Calculated properties

Formula, Theory, Remark, Result
substitutional Ag at a site 4.0 Å below the Rh(110) surface, rev-vdW-DF2, this method missed its lab check on pure metals, "substitution energy (Ag taken from solid Ag, Rh returned to solid Rh) 1.05 eV; segregation energy (from the like site 5.2 Å deep, negative if this site is favored) -0.05 eV"
S substituting for one Ni atom 5.2 Å beneath the (100) surface of ferromagnetic Ni, BEEF-vdW on rescaled rev-vdW-DF2 geometries, the same calculation in rev-vdW-DF2 missed its lab check on pure metals, "substitution energy (S taken from gaseous H2S minus H2, Ni returned to ferromagnetic solid Ni) 0.55 eV"